Calculated properties

Compound; Space group; experiment; Theory; ΔHf [eV per atom]
monoclinic sodium metaphosphate; C2; NaPO3 (phase not stated): formation enthalpy -288.6 kcal/mol, or -2.503 eV/atom (298 K); DFT-HSE06; -2.28